Formula	Case	Functional	Result
gas-phase reaction Ga(CH₃O)(CH₃)₂ + CH₃OH → Ga(CH₃O)₂(CH₃) + CH₄	-	ωB97X-D3(BJ)	length of the newly formed Ga–O bond in the first product 1.78 Å; Ga-O Mayer BO (bond formed, product 1) 1.09; net atomic charge of Ga in the first product by Hirshfeld partitioning 0.62 e; distance between the newly bonded H and C atoms in the second product 1.10 Å; H–C Mayer bond order in the second product (new bond) 1.00
first transition state in cleaving the Ga-O bond of a GaF₂(H₂O)-OGa(OH)₂(H₂O) cluster (model of Ga₂O₃) with H₂O₂ in water, keeping the O-O bond of H₂O₂	3 further explicit waters, etchant at 1 mol/L, a path on which the metal first binds the new group; at this point: Ga-O forms and H transfer	B3LYP-D4/C-PCM	Ga–O_LG distance (LG: leaving group) 2.029 Å; imaginary frequency magnitude 586 1/cm; length of the partially formed Ga-O bond 2.162 Å; attack angle relative to the bond to the leaving group 87 °